DFT results

* Ge (Fd-3m), Pt on Ge's site at the perfect screw dislocation, Burgers vector 1/2⟨110⟩, line along ⟨110⟩, core structure: glide set, reconstructed with a double period, one defect per 16.1 Å of line: r²SCAN distance from Pt to its nearest atom (in the bulk, charge 0) 2.4 Å, Löwdin charge of Pt (in the bulk, charge 0) 0.40 e, relaxation volume (in the bulk, charge 0) -1.4 Å³
* bare C54-TiSi2(001), B atom (bonded to 3 Cl, and to Si of the surface) of intact adsorbed BCl3, coverage 0.64 per nm²: RPBE ΔSCF on r²SCAN+rVV10 geometries (remark: its lab check passed, but had no case like this; the thin slab distorts; the surface is metastable, as it has a lower form) core-level B 1s binding energy (from the Fermi level, calibrated to one measured line) 191.76 eV